First-principles data

We ran HSE06@PBE on tantalum pentoxide (space group #65) and found that its calculated band gap is 3.98 eV. In the lab, Ta2O5 (phase not stated) shows a band gap of 3.9 eV.

When a two-dimensional (2D) nanosheet of Sb$_{6}$SSe$_{4}$Te$_{4}$ (space group #8) (1-layer-thick film) is calculated with LDA, the calculated band gap is 0.59 eV.